DFT results

Q: What does PBEsol give for Na$_{2}$LiRhH$_{6}$ (P-3m1, trigonal) (+1.6% biaxial strain in the (0001) plane)?
A: The lowest ω$_{opt}$(Γ) (< 0 if imaginary) is 126.9 cm^-1.